Simulation summary

r²SCAN+rVV10 gives rhombohedral W2Cs3Br9 (space group R3m, no. 160) a density of 5.44 g/cm³, an energy above competing phases of 22 meV/atom and a cohesive energy of 3.56 eV/atom.